First-principles data

[PBE linear response, Monte Carlo] tetragonal Co4Mn2NbGe in P4/mmm, transition: Curie: Curie temperature by linear response = 892 K